DFT results

| crystal | space group | system | method | remark | result |
|---|---|---|---|---|---|
| the gas-phase reaction Sb(tBu)3 → Sb(tBu)2 + tBu | - | - | a collision-limit estimate on r²SCAN-D4//PBE0-D3(BJ) | not checked against measurements | log₁₀ of the upper-bound high-pressure-limit rate coefficient in s⁻¹ at 200 °C 3.3; log₁₀ of the upper-bound high-pressure-limit rate coefficient in s⁻¹ at 300 °C 6.3; log₁₀ of the upper-bound high-pressure-limit rate coefficient in s⁻¹ at 400 °C 8.5 |
| the first transition state in the aqueous cleavage of the Si-N bond of Si(OH)3-N(CH3)2 (a cluster model of SiCN) by HF with H3O⁺ | - | 3 further explicit waters, etchant at 1 mol/L, its parts already together, associative path; at this point: Si-F forms and H transfer | ωB97M-V/SMD//B3LYP-D4 | - | Wiberg bond index (WBI) for the Si-N bond to the departing group 0.49; partial charge on the central Si from IAO population analysis 1.89 e; net atomic charge of the leaving N from IAO population analysis -0.49 e; Wiberg bond order (WBO) of the forming silicon–fluorine bond 0.17 |
| Σ25 (534)[11-2] symmetric tilt grain boundary in CsCl-type IrAl | - | - | r²SCAN | - | min. Al-Al interatomic distance, d_min 2.47 Å; shortest Al–Ir interatomic distance 2.44 Å; min. Ir-Ir interatomic distance, d_min 2.57 Å |
| Si(100)-(2×1), with one F on each dimer atom | - | etch step (*Si)2(*SiF)SiF + HF(g) → (*Si)2SiF2 + *SiHF (HF breaking the Si-Si dimer bond; biaxially strained by +2%), 1.23 nm² cell | rev-vdW-DF2//r²SCAN+rVV10 | r2SCAN+rVV10 missed its lab check on barriers | Ea (from the adsorbed state) 1.34 eV; TS energy relative to isolated reactants 1.08 eV; reverse activation energy 2.63 eV; overall activation barrier ΔE‡ (largest uphill difference between any state and a subsequent one) 1.34 eV |
| addition reaction Nb((CH₃)₃CN)(N(CH₃)₂)3(g) + NH₃(g) → Nb((CH₃)₃CNH)(N(CH₃)₂)3(NH₂)(g) | - | - | PW6B95-D3(BJ)//ωB97X-D3(BJ) | not checked against measurements | heat of reaction ΔH at 298 K -8.3 kJ/mol |
| amorphous In-Ga oxide (In:Ga = 1:5) | - | Ga atom (neighbours O at 1.94, 1.94, 1.98, 1.98 and 2.00 Å; nearest metal Ga at 2.91 Å; 2.5 Å from the defect) at an O vacancy (charge +2; the missing O was bonded to 3 Ga; nearest metals Ga at 2.0 Å, Ga at 2.1 Å, Ga at 2.5 Å, In at 3.0 Å and Ga at 3.3 Å) | LAK ΔSCF on r²SCAN geometries | not checked against measurements; a learned potential made the glass; without the cell's charged background, about 0.2 eV higher per unit of positive charge | Ga 2p BE shift vs. mean Ga BE of the defect-free film 0.75 eV |
| an extra Al atom in amorphous Si4O5N2 | - | charge +3, mean over cells' lowest sites | r²SCAN | a learned potential made the glass | QB(Al) 2.53 e; net magnetic moment (spin) 0 μB |
| Cu (copper) | Fm3̄m, no. 225 | substitutional Ge | r²SCAN | - | relaxation volume in a 216-site supercell 3.6 Å3; distance from the point-defect atom to the closest copper atom 2.55 Å; Q_Bader(Ge), defect atom -0.04 e |